[r2SCAN+rVV10 shifted to the HSE06 gap] Br2 Cl6 Os1 Tl3 (C2/m, no. 12): refractive index at 589 nm for light polarized at 12° to a = 1.86, RI at 589 nm (along b) = 2.08, refractive index n for 589 nm light polarised at 15° to the c axis = 2.11
[HSE06] Mg3FeSi2O8 (Pmc21): largest sphere-integrated Fe moment magnitude = 3.47 μB
[r2SCAN] Al1 Co2 Fe1 (P4/mmm, no. 123): ε′(633 nm) = 4.2, imaginary part of the relative permittivity at 633 nm = 28
[r2SCAN] Ge2 Ni1 Rh1 Sr1 (P4/nmm, no. 129): imaginary part of the interband dielectric function at 3 eV = 9.3, imaginary part of the interband dielectric function at 5 eV = 7.3